{"formula": "CsAlSe2 (110)", "sg": "No. 40", "case": "8.3 Å thick", "xc": "HSE06", "ionization potential (IP) [eV]": 5.60}